Formula, Symmetry, System, Functional, Remark, Result
rutile GeO2, P42/mnm, Zr on Ge's site, r2SCAN meta-GGA, -, no. of unpaired e⁻ (charge +1) 1; no. of unpaired e⁻ (charge 0) 0.0
aluminum nitride (AlN), -, Al-site Ir (Ir_Al), r2SCAN meta-GGA, the spin is unsure, no. of unpaired e⁻ (charge +2) 0.0; no. of unpaired e⁻ (charge +1) 1; no. of unpaired e⁻ (charge 0) 2; no. of unpaired e⁻ (charge -1) 3; no. of unpaired e⁻ (charge -2) 2; no. of unpaired e⁻ (charge -3) 1
zinc-blende InSb, F-43m, Ru on In's site, r2SCAN+rVV10, the spin is unsure, no. of unpaired e⁻ (charge +1) 0.0; no. of unpaired e⁻ (charge 0) 1; Ru local moment for q = 0 (PAW sphere) 0.56 μB
monoclinic ScAl7N8, Cm, "interstitial Fe (Fe_i), ordered alloy", r2SCAN meta-GGA, a lower state may be missing, no. of unpaired e⁻ (charge +3) 1; no. of unpaired e⁻ (charge +2) 0.0; no. of unpaired e⁻ (charge +1) 3; no. of unpaired e⁻ (charge 0) 2; no. of unpaired e⁻ (charge -1) 1; Fe local moment for q = +3 (PAW sphere) 0.97 μB
zinc-blende boron arsenide, -, interstitial W (W_i), r2SCAN meta-GGA, the spin is unsure; a lower state may be missing, no. of unpaired e⁻ (charge +2) 0.0; no. of unpaired e⁻ (charge +1) 1; no. of unpaired e⁻ (charge 0) 0.0; W local moment for q = +1 (PAW sphere) 0.33 μB
rutile (titanium dioxide), -, Ti-site As (As_Ti), r2SCAN meta-GGA, -, no. of unpaired e⁻ (charge +1) 0.0; no. of unpaired e⁻ (charge 0) 1
HfZrO4, P21, "La on Zr's site, an ordered alloy", r2SCAN meta-GGA, -, no. of unpaired e⁻ (charge +1) 0.0; no. of unpaired e⁻ (charge 0) 1; no. of unpaired e⁻ (charge -1) 0.0
B-Nb2O5, C2/c, "Cl on O's site, on the 8f site with 2 Nb neighbours at a mean 1.94 Å", r2SCAN meta-GGA, -, no. of unpaired e⁻ (charge +1) 0.0; no. of unpaired e⁻ (charge 0) 1